{"compound": "Ag2 B1", "space_group": "Immm, No. 71", "method": "RPA@r2SCAN", "E_f [eV atom⁻¹]": 0.88}
{"compound": "ordered La3Al0.5In0.5C", "space_group": "Fm-3m, No. 225", "method": "AM05", "E_f [eV atom⁻¹]": -0.23}
{"compound": "N4 Nb2 V1 Zr1", "space_group": "Pmm2, No. 25", "method": "MACE-MPA-0 (machine-learned potential)", "E_f [eV atom⁻¹]": -1.16}
{"compound": "Be1 Cu2 F8 Mg1", "space_group": "P-1, No. 2", "method": "WC", "remark": "doubtful: it includes the strain energy of another functional's geometry", "E_f [eV atom⁻¹]": -2.30}
{"compound": "Sc3RuGaAl2Ge2", "space_group": "Amm2", "method": "LDA", "E_f [eV atom⁻¹]": -0.81}
{"compound": "In3GaB2Sb6", "space_group": "P3m1", "method": "r²SCAN", "E_f [eV atom⁻¹]": 0.18}
{"compound": "Ga1 Li1 S1 Te1", "space_group": "Cc, No. 9", "method": "r2SCAN+D3(BJ)-ATM", "remark": "doubtful: it includes the strain energy of another functional's geometry", "E_f [eV atom⁻¹]": -0.97}
{"compound": "tetragonal BaNi2P4", "method": "PBEsol", "E_f [eV atom⁻¹]": -0.75}
{"compound": "ScAlN2", "space_group": "Pmn21", "method": "PBEsol", "E_f [eV atom⁻¹]": -1.51}
{"compound": "ordered RbMg0.5Cd0.5F3", "space_group": "Fm-3m, No. 225", "method": "PBEsol", "E_f [eV atom⁻¹]": -2.87}
{"compound": "B1 In4 Sb5", "space_group": "R3m, No. 160", "method": "HSE06", "E_f [eV atom⁻¹]": 0.08}
{"compound": "Au1 Br5 Li4", "space_group": "R3m, No. 160", "method": "vdW-DF-cx", "E_f [eV atom⁻¹]": -1.41}
{"compound": "Cu1 Mo4 Pt3", "space_group": "Cmm2, No. 35", "method": "vdW-DF-cx", "remark": "doubtful: it includes the strain energy of another functional's geometry", "E_f [eV atom⁻¹]": -0.21}
{"compound": "Co2 Cu6 Ni1 Pt3", "space_group": "C2/m, No. 12", "method": "SevenNet-0 (machine-learned potential)", "E_f [eV atom⁻¹]": 0.02}
{"compound": "AgLiCdSiS4", "space_group": "I-4", "method": "HSE06", "E_f [eV atom⁻¹]": -0.84}
{"compound": "Mo1 Ni2 Pt1", "space_group": "I4/mmm, No. 139", "method": "PET-OMat-S (machine-learned potential)", "E_f [eV atom⁻¹]": -0.14}
{"compound": "Ni2 Pt1 Zn1", "space_group": "I-4m2, No. 119", "method": "LDA", "E_f [eV atom⁻¹]": -0.23}
{"compound": "Mg3 S4 Se2 Zn3", "space_group": "P4mm, No. 99", "method": "PET-OMat-S (machine-learned potential)", "E_f [eV atom⁻¹]": -0.88}
{"compound": "In1 V3", "space_group": "Pm-3n, No. 223", "method": "LDA", "remark": "doubtful: it includes the strain energy of another functional's geometry", "E_f [eV atom⁻¹]": 0.15}
{"compound": "La3 Sb1 Te2", "space_group": "Immm, No. 71", "method": "OFR2", "remark": "doubtful: it includes the strain energy of another functional's geometry", "E_f [eV atom⁻¹]": -1.67}
{"compound": "Au1 La1 Pd1 Y1", "space_group": "F-43m, No. 216", "method": "HSE06", "remark": "doubtful: it includes the strain energy of another functional's geometry", "E_f [eV atom⁻¹]": -0.86}
{"compound": "Al3 Pd1 Ti2", "space_group": "R-3m, No. 166", "method": "r²SCAN", "E_f [eV atom⁻¹]": -0.62}
{"compound": "MgAuPd2", "space_group": "P4/mmm", "method": "MS1", "E_f [eV atom⁻¹]": -0.58}
{"compound": "Bi1 Cu1 O2", "space_group": "P63/mmc, No. 194", "method": "PBEsol", "E_f [eV atom⁻¹]": -0.84}
{"compound": "Mo1 Ru1", "space_group": "Pmmn, No. 59", "method": "optB88-vdW", "remark": "doubtful: it includes the strain energy of another functional's geometry", "E_f [eV atom⁻¹]": 0.12}
{"compound": "Cd1 Hf1 Ta1", "space_group": "P4/nmm, No. 129", "method": "MACE-MPA-0 (machine-learned potential)", "remark": "doubtful: it relaxed to a cell whose proportions differ from the given one's by over 8%", "E_f [eV atom⁻¹]": 0.00}
{"compound": "Al1 Ti2 Zn1", "space_group": "P4/mmm, No. 123", "method": "HSE06", "E_f [eV atom⁻¹]": -0.30}
{"compound": "Au1 Ti1 Zn2", "space_group": "Fm-3m, No. 225", "method": "MACE-MPA-0 (machine-learned potential)", "E_f [eV atom⁻¹]": -0.25}
{"compound": "ordered Mg0.5Hg0.5SnAs0.5P1.5", "space_group": "P1, No. 1", "method": "SCAN", "remark": "doubtful: it includes the strain energy of another functional's geometry", "E_f [eV atom⁻¹]": -0.18}
{"compound": "Mo1 P1", "space_group": "Fm-3m, No. 225", "method": "RPA@r2SCAN", "E_f [eV atom⁻¹]": 0.00}
{"compound": "Lu1 S3 Sc2", "space_group": "P-3m1, No. 164", "method": "HSE06", "E_f [eV atom⁻¹]": -2.02}
{"compound": "Ga1 O1", "space_group": "P63mc, No. 186", "method": "r²SCAN", "E_f [eV atom⁻¹]": -1.09}